Computed values

At the HSE06+D3 level, a 2D form of InSbS<sub>2</sub>Se (P2<sub>1</sub>/m, no. 11) (1 ML) shows a theoretical energy gap of 2.27 eV.